Crystal  Symmetry  Case  Method  Remark  Result
rhombohedral Sc3Hf2N4  R-3m  -  PET-OMat-S (machine-learned potential)  -  volume per atom 13 Å³ per atom
tetragonal YTi2As3  I4/mmm  -  hybrid DFT (HSE06)  -  density of states N(E) averaged over approximately EF ± 0.2 eV 0.510 states/eV per atom
VNiGe  P-6m2  -  DFT (PBEsol)  -  formation energy from the elements -0.3 eV atom⁻¹
monoclinic Ti3B2O  C2/c  -  DFT (r2SCAN)  -  volume per atom 11 Å³ per atom
rhombohedral Pt2Cu3Ga2  R3m  +3% uniaxial deformation along [0001]  WC  -  density of states N(E) averaged over approximately EF ± 0.2 eV 0.410 states/eV per atom
tetragonal VNi2Al  P4/mmm  -  DFT (r2SCAN)  -  volume per atom 12 Å³ per atom
orthorhombic Ti2Pt3  Cmcm  -  DFT (r2SCAN)  -  unit cell dimension a 14.20 angstrom; lattice parameter b 4.751 angstrom; lattice parameter c 4.634 angstrom; volumetric mass density 14.47 g/cm3; nearest-neighbor distance averaged over all atoms 2.640 angstrom
triclinic C6H16Al2Cl4N2  P-1  P = 0.5 GPa  r2SCAN+D3(BJ)  -  unit cell dimension a 6.611 angstrom; lattice parameter b 7.167 angstrom; lattice parameter c 7.963 angstrom; volumetric mass density 1.608 g/cm3; nearest-neighbor distance averaged over all atoms 1.309 angstrom; minimum distance from Cl to its nearest neighbors 2.113 angstrom
trigonal CsCdCoH6  P312  P = 6 GPa  PET-OMat-S (machine-learned potential)  -  volume per atom 12 Å³ per atom
monoclinic Ba2CaMgCd2N2As2  Cm  -  hybrid DFT (HSE06)  -  mean first-shell distance ⟨R⟩ for the N site 2.321 angstrom
tetragonal PtF4 (platinum(IV) fluoride)  I4_1md  +1.5% [110] uniaxial strain, lateral dimensions fixed  BEEF-vdW  doubtful: the cell may not be fully relaxed  CBM effective mass 4.14 m_0
tetragonal KNaCdSnS4  I-4  applied [100]–[001] shear of +0.75%  LAK  -  CBM effective mass 0.32 m_0